Simulation summary

DFT-r2SCAN run on Rh2ZnB (space group Cmcm), (110) surface, 11.2 Å film finished: work function = 4.19 eV
r²SCAN+rVV10 run on TaP (space group I41md, #109), Te atom occupying a P lattice site (TeP), 1 in every 18 substituted finished: substitution energy = 2.85 eV
r²SCAN+D3(BJ) run on TaHf2S3Te3 (space group Cm, #8) finished: mean spacing of the layers = 6.631 Å
DFT-r2SCAN run on SbInO3 (space group R3c, #161) finished: volume = 15.8 Å³/atom
PBEsol+DMFT run on Al2Co3Ti(0 1 0) (space group Cmmm, #65), film thickness 12.2 Å finished: largest lasting moment of a d shell in the paramagnet = 0.232 μB, largest instantaneous moment of a d shell = 1.603 μB, mass enhancement of the quasiparticles = 1.425
DFT-r2SCAN run on Hg4SeSTe2 (space group C2, #5) finished: volume = 31.5 Å³/atom
DFT-r2SCAN run on Zr2C (space group P-3m1), Ti substituting for Zr, 25% Ti finished: lattice constant a = 3.273 Å, lattice constant c = 5.323 Å, mean distance from the doped site to its 3 nearest neighbours = 2.164 Å, change in volume per atom = -5.801 %
HSE06+D3 run on InSbS2Se (space group P21/m, #11), 2D sheet, 1 ML finished: mean distance to the nearest neighbour = 2.460 Å, height between the outermost atoms = 5.733 Å, lattice constant a = 5.408 Å, lattice constant b = 8.144 Å
r²SCAN+rVV10 run on Fe4MnCuO8 (space group F-43m, #216), neutral Li interstitial (Li_i), periodic cell with 28 atoms finished: density of states within about 0.4 eV of the Fermi level = 0.408 states/eV per atom, spin polarisation near the Fermi level = 37.90 %, net spin moment of the cell = 48.55 μB, largest spin moment on one atom = 4.101 μB
WC run on NbGaO4(0 1 0) (space group Pnc2, #30), film thickness 9.3 Å finished: ionization energy = 8.50 eV
r²SCAN+SOC run on ZnMgSr2(1 1 0) (space group P4/mmm, #123), film thickness 5.5 Å finished: surface energy = 0.50 J/m2
DFT-PBEsol run on Be8Se7O (space group P3m1, #156) finished: hole mass (harmonic mean over directions) = 0.451 m_e, shear modulus (Hill average) = 56.38 GPa, Young's modulus (Hill average) = 139.0 GPa, highest zone-centre vibration of the computed cell = 610.4 cm⁻¹, median energy of the optical transitions = 6.435 eV, energy of mixing from BeO and BeSe in the P63mc structure = 126.3 meV/atom